{"compound": "m-HfO₂", "system": "Hᵢ-V_O associate, ground-state configuration in each charge state", "method": "HSE06", "remark": "not checked against measurements", "lowest principal value of the force dipole tensor at defect charge q = -1, Fermi level at the top of the valence band (positive when it dilates the crystal) [eV]": -6.0, "intermediate principal component of the defect elastic dipole in charge state -1, Fermi energy at the valence-band maximum, positive for a defect that expands the host [eV]": -1.8, "largest elastic dipole eigenvalue at charge -1, Fermi energy at the valence-band maximum (positive if the lattice expands) [eV]": 7.1}